First-principles data

ZnPd₁₄Mn [Amm2] / r²SCAN / Mn–Pd nearest-neighbor distance 2.69 angstrom / Pd–Zn nearest-neighbor distance 2.69 angstrom / NN Pd–Pd separation 2.73 angstrom
Pt₂NiCa [R3̄m] / r²SCAN / Ni–Pt nearest-neighbor distance 2.53 angstrom / Ca–Pt nearest-neighbor distance 3.05 angstrom / Ca–Ni nearest-neighbor distance 3.10 angstrom